First-principles data

Calculations on EuBaO2 (P4/mmm) with PBE+D4+U (remark: doubtful: it includes the strain energy of another functional's geometry) yield an energy of mixing from EuO and BaO in the Fm-3m structure of 70.00 meV/atom.